{"compound": "monoclinic KVBr₃", "space_group": "P2₁/c, #14", "method": "DFT (r2SCAN)", "maximum magnetic moment on an individual atom [μ_B]": 2.51, "net magnetization [T]": 0.00, "magnetic energy difference ΔE = E_other − E_FM (lowest-energy other order) [meV per magnetic atom]": -96}
{"compound": "SnBr2", "space_group": "Pnma", "method": "r2SCAN+rVV10", "cell volume per atom [A^3/atom]": 30.8}